PBEsol predicts that orthorhombic ordered Al0.5In0.5Te (I222) (remark: doubtful: the cell and its end members may not have kept one structure) has an energy of mixing from InTe and AlTe in the I4/mcm structure of 11.77 meV/atom.
PET-OMat-S (machine-learned potential) gives Al3InTe4 (I-42m) (remark: doubtful: the cell and its end members may not have kept one structure) an energy of mixing from InTe and AlTe in the I4/mcm structure of 89.95 meV/atom.